Simulation summary

Crystal  Symmetry  System  Method  Remark  Workfunction [eV]
TiNiSi  P-62m, hexagonal  (10-10) face, d$_{slab}$ = 15.7 Å  DFT-PBEsol  -  3.67
Co$_{2}$NiCu$_{3}$  P3m1, trigonal  (11-20) face, d$_{slab}$ = 7.4 Å  DFT-PBEsol  -  4.52
TiBi2  -  (101) film, about 9 Å thick, with Sb for the outermost Bi  mBEEF  -  4.22
RuIr$_{2}$Co  P4/mmm, tetragonal  (110) face, d$_{slab}$ = 7.5 Å  BLYP  -  4.49
Y2Pd2Cu3  C2/m  (100) surface, 8.9 Å film  DFT-PBEsol  -  3.40
Mg$_{3}$HfPd$_{4}$  P4/mmm, tetragonal  (110) face, d$_{slab}$ = 6.9 Å  DFT-r2SCAN  -  4.13
Hf$_{6}$CuTe$_{2}$  -  (10-10) surface slab, roughly 13 angstroms thick, using the ordered phase's crystallographic axes, outermost hafnium atoms replaced by titanium  DFT-r2SCAN  doubtful: the cells may be in different spin or electronic states, so their differences needn't come from the stated change  3.48
PtAg$_{3}$Zn$_{4}$  -  (110) surface slab, roughly 8 Å in thickness, outermost Ag sites occupied by Cu  GAM  doubtful  4.26
SrMg$_{2}$Ag  -  (001) surface slab, roughly 13 Å in thickness, outermost Mg sites occupied by Li  DFT-PBEsol  -  2.84
PdCu2Al  F-43m  (110) surface, 6.3 Å film  TM  -  4.82
CuInSn  R-3m, rhombohedral  (11-20) face, d$_{slab}$ = 4.5 Å  r2SCAN+SOC  -  4.22
TiRh$_{3}$  P6$_{3}$/mmc, hexagonal  (10-10) face, d$_{slab}$ = 9.4 Å  DFT-HSE06  -  4.28
Mg3Y3Au2Cu  P-62m  (10-10) surface, 19.6 Å film  r2SCAN+SOC  -  3.22
TaVB$_{4}$  P6/mmm, hexagonal  (11-20) face, d$_{slab}$ = 9.1 Å  optB88-vdW  -  5.18
TiVAs  P4/nmm, tetragonal  (101) face, d$_{slab}$ = 9.5 Å  SOGGA  -  3.00
TaWC$_{2}$  -  (11-20) surface slab, roughly 7 Å in thickness, outermost Ta sites occupied by Nb  HISS  -  4.24
Ru$_{4}$RhPt$_{3}$  P4mm, tetragonal  (110) face, d$_{slab}$ = 5.7 Å  DFT-HSE06  -  5.11
ScFe$_{4}$Si$_{2}$  P4$_{2}$/mnm, tetragonal  (001) face, d$_{slab}$ = 7.4 Å  DFT-HSE06  doubtful  4.43
Au$_{3}$In$_{5}$Sn  Imm2, orthorhombic  (010) face, d$_{slab}$ = 13.9 Å  vdW-DF3-opt1  -  4.36
Hf$_{2}$NbAl  Cmcm, orthorhombic  (010) face, d$_{slab}$ = 14.8 Å  HSEsol  -  3.86
PbSnSe$_{2}$  R3m, rhombohedral  2D sheet, 2 ML  LAK  doubtful  5.25
Ni3AuInBi  P3m1  (11-20) surface, 8.8 Å film  DFT (LDA)  -  4.69
WRhNi$_{6}$  I4/mmm, tetragonal  (100) face, d$_{slab}$ = 7.3 Å  DFT-PBEsol  -  4.94
USi$_{3}$  Pm-3m, cubic  (111) face, d$_{slab}$ = 11.5 Å  DFT-HSE06  -  3.68